DFT results

amorphous InGaZnO4 (cooled at 3 K/ps), nearest metal to an H on metal at interstitial H (charge -1); LAK ΔSCF on r2SCAN geometries (remark: not checked against measurements; a learned potential made the glass; without the cell's charged background, about 0.2 eV higher per unit of positive charge; some sites include a lasting rearrangement of the glass; most sites probably have a lower form); core-level Ga 2p binding-energy shift (relative to its element's mean in the defect-free film, mean over 6 sites where that is Ga): -0.25 eV; core-level Ga 2p binding-energy shift (relative to its element's mean in the defect-free film, lowest of 6 sites where that is Ga): -0.42 eV; core-level Ga 2p binding-energy shift (relative to its element's mean in the defect-free film, highest of 6 sites where that is Ga): -0.09 eV